DFT results

According to rev-vdW-DF2, CpH adsorbed on Si-terminated NbSi2(10-12) has a shortest C-Nb distance (adsorbate C, surface Nb) of 2.56 Å, a shortest C-Si distance (adsorbate C, surface Si) of 1.93 Å and a longest C-C bond length in the adsorbate of 1.56 Å.